crystal  system  functional  remark  base-10 logarithm of the per-site reverse rate constant in s⁻¹ at 300 °C and unit coverages
surface reaction CH3OH(ads) + F(ads) → CH3O(ads) + HF(ads) on Ir(211) bearing 12.8 preadsorbed F per nm²  A = 1.09 nm²  harmonic transition-state theory on optB88-vdW//rev-vdW-DF2  the same calculation in rev-vdW-DF2 missed its lab check on clean surfaces' barriers; the layer rearranges into a higher form than its reference, and a lower one may exist; an adsorbed state may be short-lived  13.1